First-principles data

At the r²SCAN level, Co<sub>Fe</sub> in Zr<sub>3</sub>FeSi<sub>3</sub> (C2/m, monoclinic) (1-in-6 replacement) shows a density of electronic states g(E) within roughly 0.4 eV on either side of the Fermi level of 0.487 states/eV per atom.
According to HSE06, Cu<sub>Zn</sub> (next to 4 Ru and 8 Zn) in RuAg<sub>2</sub>Zn<sub>5</sub> (C2/m, monoclinic) (1-in-20 replacement) has a density of electronic states g(E) within roughly 0.4 eV on either side of the Fermi level of 0.254 states/eV per atom.